Simulation summary

r2SCAN gives Pt2CuAl (P4/mmm) a spin polarization P of the electric current (P < 0 for minority spin) of 0.00 %, a lowest plasma frequency ω<sub>p</sub> along any direction of 3.79 eV, a maximum plasma frequency over all directions of 5.18 eV, a ρλ figure of merit of 20.5 10⁻¹⁶ Ω m², a best-axis resistivity scaling figure of merit ρ<sub>0</sub> × λ of 15.5 10⁻¹⁶ Ω m² and a resistivity–mean free path product along the least favorable axis of 24.5 10⁻¹⁶ Ω m².